{"formula": "BaAu2ZnGa", "sg": "I-4m2", "xc": "DFT (r2SCAN)", "imaginary part of the interband dielectric function at 0.5 eV": 52, "imaginary part of the interband dielectric function at 0.75 eV": 33, "imaginary part of the interband dielectric function at 1 eV": 31, "imaginary part of the interband dielectric function at 1.25 eV": 26, "imaginary part of the interband dielectric function at 1.5 eV": 24, "imaginary part of the interband dielectric function at 2 eV": 21}
{"formula": "Sr3Au11", "sg": "Immm", "xc": "DFT (r2SCAN)", "imaginary part of the interband dielectric function at 3 eV": 7.5, "imaginary part of the interband dielectric function at 5 eV": 4.7}
{"formula": "Sc8AsP3Te4", "sg": "R-3m", "xc": "DFT (r2SCAN)", "imaginary part of the interband dielectric function at 3 eV": 9.0, "imaginary part of the interband dielectric function at 5 eV": 9.0}
{"formula": "SrCuZn2Al", "sg": "Imm2", "xc": "DFT (r2SCAN)", "imaginary part of the interband dielectric function at 3 eV": 6.9, "imaginary part of the interband dielectric function at 5 eV": 4.4}
{"formula": "LuAlSi", "sg": "Cmcm", "xc": "DFT (r2SCAN)", "imaginary part of the interband dielectric function at 0.5 eV": 18, "imaginary part of the interband dielectric function at 0.75 eV": 19, "imaginary part of the interband dielectric function at 1 eV": 29, "imaginary part of the interband dielectric function at 1.25 eV": 27, "imaginary part of the interband dielectric function at 1.5 eV": 25, "imaginary part of the interband dielectric function at 2 eV": 25}
{"formula": "AgCu2O4", "sg": "I41/a", "xc": "DFT (r2SCAN)", "imaginary part of the interband dielectric function at 0.5 eV": 10, "imaginary part of the interband dielectric function at 0.75 eV": 4.6, "imaginary part of the interband dielectric function at 1 eV": 5.1, "imaginary part of the interband dielectric function at 1.25 eV": 11, "imaginary part of the interband dielectric function at 1.5 eV": 20, "imaginary part of the interband dielectric function at 2 eV": 12}
{"formula": "CaIn2Ga", "sg": "P4/mmm", "xc": "DFT (r2SCAN)", "imaginary part of the interband dielectric function at 0.5 eV": 58, "imaginary part of the interband dielectric function at 0.75 eV": 55, "imaginary part of the interband dielectric function at 1 eV": 54, "imaginary part of the interband dielectric function at 1.25 eV": 44, "imaginary part of the interband dielectric function at 1.5 eV": 31, "imaginary part of the interband dielectric function at 2 eV": 15}
{"formula": "La2Ni3P", "sg": "Fmmm", "xc": "DFT (r2SCAN)", "imaginary part of the interband dielectric function at 3 eV": 11, "imaginary part of the interband dielectric function at 5 eV": 6.6}